Simulation summary

Calculations on a vacuum-separated ZrO2 (111) slab containing 6 cation planes and constructed from the non-centrosymmetric orthorhombic structure (space group Pca2_1) (polar axis c, with 1 × (OH⁻ added on the positive face and H⁺ added on the negative face), doped with 1 La for Zr and 1 interstitial H per 46 Å² cell, dopants in the middle layers) with LDA on r²SCAN+rVV10 geometries (remark: not checked against measurements; sensitive to the arrangement of H; its sign can depend on which middle layer the dopants took) yield a change in vacuum-level offset upon doping (positive-polarization face minus negative-polarization face) of -0.13 eV.